Simulation summary

According to r²SCAN+SOC, the neutral V_Pd defect (site 3 of 5) in Pd12Ag3Cu [#123] (32-atom cell, from the pure elements) (remark: doubtful: it includes the strain energy of another functional's geometry) has an energy of formation of 1.18 eV.
According to HSE06, a (110)-oriented HfZr2TiN4 surface [#99] (9.0 Å film) has an average DOS within approximately ±0.2 eV of the Fermi level of 0.304 states/eV per atom.
According to HSE06, a (110)-oriented Ta2Nb5 surface [#139] (6.9 Å film) (remark: doubtful: it includes the strain energy of another functional's geometry) has an E_surf of 2.37 J m⁻².
According to r2SCAN, the neutral Ga_In defect (next to 4 P) in In3GaP2Sb2 [#160] (32-atom cell) has an average DOS within approximately ±0.4 eV of the Fermi level of 0.038 states/eV per atom.
At the PBEsol level, a neutral H interstitial in Pa3P4 [I-43d] (28-atom cell) shows an average DOS within approximately ±0.4 eV of the Fermi level of 1.200 states/eV per atom.
At the OFR2 level, the Zn_Mg defect in ordered Mg0.5Cd0.5S [#115] (1 in 8) shows a theoretical largest eigenvalue gap in the neighborhood of the Fermi level of 2.096 eV and a theoretical HOMO-LUMO gap of 2.096 eV.
At the AM05 level, the neutral V_Rh defect in CaRh2GaGe [#107] (25-atom cell, from the pure elements) (remark: doubtful: it includes the strain energy of another functional's geometry) shows an energy of formation of 2.01 eV.
At the r2SCAN level, LaAuO [#166] shows a volume per atom of 21.3 Å3/atom.
According to HSE06, a (010)-oriented Sn5GeSe6 surface [#12] (18.7 Å film) (remark: doubtful: it includes the strain energy of another functional's geometry) has an E_surf of 0.23 J m⁻².
At the optPBE-vdW level, the neutral V_Sc defect (site 2 of 2) in Sc3SeS2 [#71] (30-atom cell) shows an average DOS within approximately ±0.4 eV of the Fermi level of 0.505 states/eV per atom.
According to r2SCAN, the Ag_Y defect in AlB2-type yttrium disilicide (1 in 8) has a unit-cell parameter a of 4.007 Å, a lattice parameter c of 4.038 Å, an average nearest-neighbor distance at the 12-coordinate dopant site of 3.117 Å and a relative change in mean atomic volume of 1.103 %.
According to SCAN, RbIrTe2 [R-3m] has a theoretical largest eigenvalue gap in the neighborhood of the Fermi level of 1.024 eV and a theoretical HOMO-LUMO gap of 1.024 eV.
According to r2SCAN, a (001)-oriented Ni5SnAs2 surface [#71] (16.7 Å film) has an E_surf of 1.18 J m⁻².
According to HSE06, a film, in (100) orientation, of MgRh2Zn2 (about 14 Å thick (on the ordered crystal's own axes), with Al for the outermost Zn) has a theoretical bandgap of 0.00 eV.
At the HSE06 level, a (111)-oriented Cu2P surface [#225] (9.4 Å film) shows a workfunction of 4.74 eV.
According to r2SCAN, SrCaCdP2 [#36] has a ΔEf of -1.11 eV/atom.
According to rVV10, the Br_I defect (site 2 of 4) in MoI3 (molybdenum(III) iodide) [#59] (1 in 24) has a net spin magnetic moment per cell of 0.000 Bohr magnetons and a largest on-site spin moment of 1.837 Bohr magnetons.
According to HSE06, the Al_Pt defect in Zr4PtAg [#123] (1 in 4) has an average DOS within approximately ±0.4 eV of the Fermi level of 0.453 states/eV per atom.
At the HSE06 level, a neutral Au vacancy (site 1 of 2) in Nb13Au3 [Pmmm] (32-atom cell) shows an average DOS within approximately ±0.4 eV of the Fermi level of 0.844 states/eV per atom.
According to vdW-DF2, the Cd_Sn defect in CaZnSn [#216] (1 in 8) has an average DOS within approximately ±0.4 eV of the Fermi level of 0.247 states/eV per atom.
At the PBEsol level, zinc aluminate spinel shows a theoretical largest eigenvalue gap in the neighborhood of the Fermi level of 3.965 eV and a theoretical HOMO-LUMO gap of 3.965 eV.
At the PBEsol level, Ti8Cd3Cu [#12] shows a volume per atom of 16.9 Å3/atom.
At the PBEsol level, TlNO2 (thallous nitrite) [#152] shows a ΔEf of -0.45 eV/atom. In the lab, TlNO2 (cubic, Pm-3m) shows a formation enthalpy of -142 kJ/mol, or -0.368 eV/atom (298 K).
According to r2SCAN, the Ag_Cd defect (site 1 of 2) in Mg2BeCdS4 [#160] (1 in 6) (remark: doubtful: the moment doesn't fit the electron count, so bands are partly filled on this k-mesh) has a theoretical largest eigenvalue gap in the neighborhood of the Fermi level of 2.421 eV and a theoretical HOMO-LUMO gap of 0.000 eV.
At the PBEsol level, the (001) surface of Ti5Ru6As [Immm] (6.4 Å film) shows an average DOS within approximately ±0.2 eV of the Fermi level of 0.793 states/eV per atom.
According to PBEsol, YNb2Ru3 [P4/mmm] has an average DOS within approximately ±0.4 eV of the Fermi level of 0.852 states/eV per atom.
At the PET-OMat-S+D3(BJ) (machine-learned potential) level, KAlSe2 [#15] shows a bulk modulus K of 19 GPa.
At the TASK level, a neutral Cu vacancy in MgScPtCu [F-43m] (32-atom cell) shows an average DOS within approximately ±0.4 eV of the Fermi level of 0.522 states/eV per atom.
At the CAM-B3LYP level, the neutral Te_Cd defect (next to 1 Se and 3 Te) in MgCd3SeTe3 [#156] (32-atom cell) shows a theoretical largest eigenvalue gap in the neighborhood of the Fermi level of 3.197 eV and a theoretical HOMO-LUMO gap of 3.197 eV.
According to PBEsol, HfIrCoAl [F-43m] has an average DOS within approximately ±0.4 eV of the Fermi level of 0.461 states/eV per atom, a spin polarisation in the vicinity of the Fermi level of 21.39 % and a largest on-site spin moment of 0.923 Bohr magnetons.
According to PBEsol+D3, the (11-20) surface of CsPo [P63/mmc] (12.4 Å film) (remark: doubtful) has a workfunction of 2.68 eV.
According to HSE06, the (100) surface of AgZnAsO4 [I-4] (12.4 Å film) has a theoretical bandgap of 2.79 eV.